DFT results

Sr2HfZrO6 (P2_1/c, No. 14), As-for-Zr substitution; the study of a defect in HSE06 (with r²SCAN's lattice and size correction); arsenic donor binding energy below the conduction band edge with the HSE06 hybrid functional: 2.13 eV; defect acceptor ionization energy E_A − E_V calculated with HSE06: 3.44 eV; depth of the deepest CTL from the closest band edge (HSE06 hybrid functional): 2.13 eV